DFT results

nitrogen outdiffusion at the molybdenum (111) surface, 1.9 N atoms/nm², from its most stable site up to 2.15 Å deep to that on the surface by BEEF-vdW on rescaled rev-vdW-DF2 geometries -> overall electronic energy barrier (w/o ZPVE) 1.26 eV
reaction P2* → 2 P* on Si-terminated CoSi2(111) by rev-vdW-DF2 (remark: the saddle has no imaginary mode on a rigid slab) -> d(P–P) at the saddle point for the bond being cleaved 3.27 Å, net Bader charge of the adsorbate at the transition state -1.05 e, ZPE difference between transition state and initial state -0.01 eV
Cu (space group Fm-3m), Cu vacancy at the coherent twin boundary on (111) by DFT-r2SCAN (remark: not checked against measurements) -> segregation energy at the site closest to the fault plane (negative = bound) 0.003 eV
surface step WBr5* + H* → WBr4* + HBr* on the (110) face of tungsten by rev-vdW-DF2 (remark: this method puts whole depositions too far uphill) -> ΔEr (each adsorbed species calculated separately) 1.37 eV
methylated amorphous SiO2 (a model of SiOCH), with 2.8 Si-CH3 and 1.4 OH per nm², B2H6 adsorbed, 1.45 nm² cell by transition-state theory on HSE06-D3(BJ)//r²SCAN+rVV10 (remark: not checked against measurements; one patch of a glass that a learned potential made; the slab may have a lower form) -> Arrhenius parameter Ea of molecular desorption at 250 °C 0.35 eV, common logarithm of k_des in s⁻¹ for the molecularly adsorbed species leaving intact at 150 °C 10.5, common logarithm of k_des in s⁻¹ for the molecularly adsorbed species leaving intact at 250 °C 11.3, common logarithm of k_des in s⁻¹ for the molecularly adsorbed species leaving intact at 350 °C 11.9, common logarithm of k_des in s⁻¹ for the molecularly adsorbed species leaving intact at 450 °C 12.2
amorphous In-Zn-O (In:Zn = 1:1) containing one interstitial N2 molecule, at a site beside a void where it rests at charge 0 as an N2 molecule, with N bonded to no metal, and N bonded to Zn at 2.49 Å, Fermi level at the conduction band minimum, against N2 gas by DD-PBE0 (remark: a learned potential made the glass; not checked against measurements; without dispersion; one site in one model) -> defect formation energy, q = 0 1.11 eV
B2 ScAl (space group Pm-3m) by DFT-PBEsol -> a-axis lattice constant 3.3449 Å; vs measured: a = 3.45 Å (CsCl type, 298 K)
amorphous HfO2 with 6.7 F per nm², surface Hf atom (bonded to 4 O and 2 F; 3.4 Å below the surface's top heavy atom) by HSE06 ΔSCF on r²SCAN+rVV10 geometries (remark: its lab check passed, but had no case like this; one small patch, and a learned potential made the glass; the surface is metastable, as it has a lower form; its calibration, in a metal, may not carry over; less sure for a transition metal in a compound) -> Hf 4f7/2 core-electron binding energy (CEBE) relative to vacuum after calibration to a single measured line 22.81 eV
aqueous-phase deprotonation reaction [Fe(OH)(H2O)5]²⁺ → [Fe(OH)2(H2O)4]⁺ + H⁺ by r²SCAN-D4/SMD//B3LYP-D4 with 12 explicit outer waters (remark: the same calculation in ωB97M-V/SMD missed its lab check; the method's mean absolute error on like measurements is 2.6 log units) -> acid dissociation exponent at 25 °C 1.5
the reaction Al(iPr-amd)(C2H5)* → Al(C2H5)* + iPr-amd* on Al-terminated θ-CuAl2(001), iPr-amd: N,N'-diisopropylacetamidinate by optB88-vdW//rev-vdW-DF2 (remark: this method puts whole depositions too far uphill) -> ΔEr (each adsorbed species calculated separately) 0.25 eV
SiF3–CH3 + NH2O⁻(aq) (Si–C cleavage, low-k SiCOH cluster model), 3 further explicit waters, etchant at 1 mol/L, associative path by ωB97M-V/SMD//B3LYP-D4 (remark: this method missed its lab check) -> ΔGPC relative to isolated reactants (T = 25 °C) -146.5 kJ/mol
the reaction N(CH3)2* + NH3* → HN(CH3)2* + NH2* on N/Ti-terminated TiN(100) by harmonic transition-state theory on rev-vdW-DF2 (remark: this method missed its lab check on barriers; a lower minimum lies just before the saddle) -> log10 of the forward rate constant in s⁻¹ at 200 °C, per site at unit coverages 10.8, log10 of the forward rate constant in s⁻¹ at 300 °C, per site at unit coverages 11.1, log10 of the forward rate constant in s⁻¹ at 400 °C, per site at unit coverages 11.4
TaN (space group P-6m2), free-standing 1.78 nm thick (10-10) film, 14 atomic layers, unlike faces with the top one Ta-terminated by DFT-r2SCAN (remark: this method missed its lab check on elements' work functions) -> WF (avg. of top and bottom faces) 5.50 eV
ordered Hf0.5Zr0.5O2 (space group Pc), V_O-V_O, polar orthorhombic phase, Hf and Zr in alternate (001) planes, charge -1, spin 1/2, on the O site with 2 Hf and 2 Zr at a mean 2.19 Å and the O site with 2 Hf and 2 Zr at a mean 2.19 Å, about C1 symmetry, nucleus: Zr with 5 O at 2.12 to 2.28 Å, with the most spin by PBEsol on HSE06 geometries (remark: hardly checked against measurements for such a metal; this charge is never the stable one; the orbital term is left out, and may be large; the isotropic part lacks core polarization) -> Zr-91 spin-dipolar hyperfine constant A_dip (A∥ = A_iso + 2A_dip) 8.78 MHz
Si(100)-(2×1), with one H on each dimer atom, carrying the product of Si-H* + RuCpEt(CO)2 → Si-RuEt(CO)2* + CpH, reaction RuEt(CO)2* + H2 → RuH(CO)2* + C2H6 (with further changes of bonds), 1.18 nm² cell by r²SCAN+rVV10 (remark: not checked against measurements; other bonds change too) -> energy of the adsorbed products relative to the separated reactants -0.92 eV, energy of the separated products relative to the separated reactants -0.68 eV, desorption energy of the gaseous by-product 0.24 eV
dissociative electron attachment to gas-phase SiF3(NH3) giving SiF2(NH3)⁻ (a weakly bound complex of fragments) + F by PBE0-D3(BJ)//ωB97X-D3(BJ) (remark: not checked against measurements) -> thermodynamic threshold energy at 0 K 4.29 eV
bare MgO(100) surface, C atom (in C3H9Si; bonded to 3 H and Si; one of 3 alike) of the adsorbed product of the step SiMe3(NMe2) → SiMe3* + NMe2*, coverage 0.71 per nm² by PBEsol ΔSCF on r²SCAN+rVV10 geometries (remark: its lab check passed, but had no case like this; the product may have lower forms) -> C 1s binding energy (referenced to the vacuum level of the adsorbate-free surface, calibrated to one measured line) 288.48 eV
gold, Ni_Au center by DFT-PBEsol (remark: this method missed its lab check) -> one third of the trace of the isotropic elastic dipole tensor, Tr(P)/3 (positive if the defect expands the lattice) -6.5 eV
GaN(0001), with OH on three in four of the top Ga atoms and H2O on the rest, reaction O-H* + SiMe3(NMe2) → O-SiMe3* + HNMe2 (SiMe3(NMe2) = (dimethylamino)trimethylsilane), 1.05 nm² cell by r²SCAN+rVV10 (remark: not checked against measurements; the polar slab has an unscreened field; the slab has a lower form) -> energy of the adsorbed products relative to the separated reactants -0.95 eV, energy of the separated products relative to the separated reactants -0.62 eV, desorption energy of the gaseous by-product 0.34 eV
gas-phase dissociation (SiMe2OMe)2O → CH3OSi(CH3)OSi(CH3)2OCH3 + CH3, parent molecule: 1,3-dimethoxytetramethyldisiloxane by r²SCAN-D4//ωB97X-D3(BJ) (remark: not checked against measurements) -> bond dissociation energy (BDE) at 0 K 3.73 eV
IGZO (space group P2/m), V_O-Mg_Zn, with its cations ordered, on the O site with 3 In + 1 Zn neighbours at a mean 2.12 Å, net spin 1 μB at charge +1 and 0 μB at charge 0, in a metastable form at charge 0 by DFT-r2SCAN (remark: one charge is never the lowest (negative U); the pair isn't bound at some charges; such values missed their lab check) -> energy released on relaxing charge state +1 from the equilibrium geometry of charge state 0 to its own 0.84 eV, Huang–Rhys factor on the q = +1 potential energy surface, starting from the q = 0 structure 36, effective phonon energy at charge +1, +1/0 configuration coordinate 18 meV, energy released on relaxing charge state 0 from the equilibrium geometry of charge state +1 to its own 0.66 eV, Huang–Rhys factor on the q = 0 potential energy surface, starting from the q = +1 structure 25, effective phonon energy at charge 0, +1/0 configuration coordinate 19 meV
a-TiO2 with a surface OH coverage of 4.1 per nm², reaction Ru(tmm)(CO)3 → Ru(tmm)(CO)2* + CO (Ru(tmm)(CO)3 = tricarbonyl(trimethylenemethane)ruthenium) at a full inhibitor layer of (dimethylamino)trimethylsilane (bound by SiMe3(NMe2) + H* → SiC3H9* + C2H7N; 3.4 per nm²), less one molecule per cell,, 1.46 nm² cell, gas at 10 Pa by transition-state theory on HSE06-D3(BJ)//r²SCAN+rVV10 (remark: not checked against measurements; one patch of a glass that a learned potential made; with estimated vibrations) -> log10 of the net rate per site in s⁻¹ at 150 °C, ignoring competing reactions -15.8, log10 of the net rate per site in s⁻¹ at 250 °C, ignoring competing reactions -12.9, log10 of the net rate per site in s⁻¹ at 350 °C, ignoring competing reactions -11.0
bixbyite indium oxide (space group Ia-3), Li_In center, on the In site with 6 O neighbours at a mean 2.19 Å, net spin 1 μB at charge +1 and 0 μB at charge 0 by DD-r²SCAN (remark: the same atoms are lower as another defect; the host also self-traps holes; such values missed their lab check) -> vertical PL energy, valence band hole captured by the defect at q = 0 0.35 eV, vertical absorption energy for exciting a valence band electron to the defect at charge +1 2.39 eV
hydrogenated amorphous silicon carbon nitride (SiCN:H) with 21 at.% H (model composition Si46N32C26H28), reaction Si-H + HF → Si-F + H2 of one molecule with one Si-H bond, at one 1.48 Å bond picked for a low product, with the attacked Si bonded to 1 H and 3 N, and the leaving H to 1 Si by transition-state theory on r²SCAN+rVV10 (remark: not checked against measurements; the glass is a bond-switching model; this glass's gap and easiest reactions may be those of defects; no tunnelling or back reaction) -> common logarithm of the rate constant in s⁻¹ at T = 400 °C, given a molecule neighboring the bond 0.7, log10 of the rate in s⁻¹, normalized per bond, at the equilibrium gas loading for 1 bar and 400 °C -2.9, common logarithm of the rate constant in s⁻¹ at T = 900 °C, given a molecule neighboring the bond 5.9, log10 of the rate in s⁻¹, normalized per bond, at the equilibrium gas loading for 1 bar and 900 °C 0.9
charge-compensated Sc-doped tetragonal HfO2 (P42/nmc) with Sc on 12.5% of cation sites and vacancies on 3.12% of O sites, clamped to the polar phase's (111) plane at +2% biaxial strain, in its own lowest orientation, one quasi-random Hf28Sc4O62 cell by DFT-r2SCAN (remark: not checked against measurements; the tetragonal cell is distorted, and is tetragonal only on average) -> tr(ε∞)/3 4.62
RuO3 adsorbate on Ru(10-15) by optB88-vdW//rev-vdW-DF2 (remark: the same calculation in rev-vdW-DF2 missed its lab check) -> Ead (negative = bound) -6.30 eV, formation energy E_f with respect to solid ruthenium and gaseous H2O and H2 -0.55 eV
reaction Si(OH)3-OTi(OH)3 + H2O (aqueous Si–O cleavage, Ti silicate cluster model), 3 further explicit waters, in pure water, associative path by B3LYP-D4/C-PCM (remark: this method missed its lab check; the metal has fewer neighbors than in many solids, so may react far more easily than its film; the metal may hold too few waters; forms with a further bridge, which can be much lower, were left out) -> Gibbs free energy at 25 °C of the upper point relative to the lower point (points taken from the ωB97M-V barrier) 60.5 kJ/mol
Al2O3 glass, reaction Al-O + H2S → Al-SH + H-O of one molecule with one Al-O bond, at one 1.88 Å bond picked for a low transition state and for a low product, with the attacked Al bonded to 5 O, and the leaving O to 3 Al at angles of 94° and 131° to the bond by r²SCAN+rVV10 (remark: barely checked against measurements; a learned potential made the glass; other bonds change too; probably about 0.2 eV too low, to judge by coupled cluster on molecules; the search is unsure in glasses with a metal; the attacked bond doesn't fully break; a higher saddle may lie on the way) -> ΔE‡ (relative to the separated gas molecule and glass) 0.79 eV, reaction barrier measured from the molecule's most stable state beside the bond 0.32 eV
gas-phase reaction TeMe(nPr) → TeMe + nPr by a collision-limit estimate on ωB97M(2)//PBE0-D3(BJ) (remark: not checked against measurements; spin-orbit coupling is treated only roughly) -> log₁₀ of the upper-bound high-pressure-limit rate coefficient in s⁻¹ at 200 °C -5.5, log₁₀ of the upper-bound high-pressure-limit rate coefficient in s⁻¹ at 300 °C -1.2, log₁₀ of the upper-bound high-pressure-limit rate coefficient in s⁻¹ at 400 °C 1.8
Mg2Ni3Si (space group R-3m), r2SCAN structure by LAK + Boltzmann transport with a constant relaxation time (remark: the same calculation in r2SCAN missed its lab check on Hall coefficients for a constant mean free path; a component's sign depends on the scattering that is assumed; so anisotropic that a polycrystal's value can lie far from the mean) -> ordinary low-field Hall coefficient RH for B ∥ a at 295 K (negative for electrons) -1.81 ×10⁻¹⁰ m³/C, low-field ordinary Hall coefficient RH at 295 K for B ∥ c 2.44 ×10⁻¹⁰ m³/C, low-field ordinary Hall constant at 295 K, averaged over field directions (positive if hole-like) -0.396 ×10⁻¹⁰ m³/C
wurtzite Al0.67Sc0.33N with Si on 8.33% of the cation sites and C on 8.33% of the anion sites, stress-free, one quasi-random Al28Sc16Si4C4N44 cell by r²SCAN+rVV10 (remark: not checked against measurements) -> unit-cell parameter a 3.268 Å, lattice constant c 4.956 Å
an O vacancy near the interface of orthorhombic Hf0.5Zr0.5O2(100) on amorphous SiO2, 5.8 Å into the amorphous SiO2 from interface 2, at a site bonded to 2 Si by HISS (remark: one site in one model; shallow levels aren't counted) -> thermodynamically stable charge state at EF = E_VBM of orthorhombic Hf0.5Zr0.5O2 2 e, lowest-formation-energy charge state at the CBM of orthorhombic Hf0.5Zr0.5O2 0.00 e